ordered ZnSe0.5Te0.5 [Pmm2], Cl_Se (site 2 of 2), site fraction 1/6
functional: DFT (LDA)
remark: doubtful: it includes the strain energy of another functional's geometry
substitutional energy: 1.01 eV